Computed values

Lu4O5Se (P-3m1) / r²SCAN+rVV10 / magnetic moment per atom 0.00 μB per atom
RbNiWCl6 (Pmma) / r²SCAN+U+rVV10 / volume 27.7 A^3/atom
V (Im-3m) / DFT-PBE / formation enthalpy 0.00 eV/atom
ScBr3 (P63/mmc) / r²SCAN+D4 / formation enthalpy -1.84 eV/atom; vs expt.: ScBr3 (R-3): formation enthalpy -751 kJ/mol (298 K)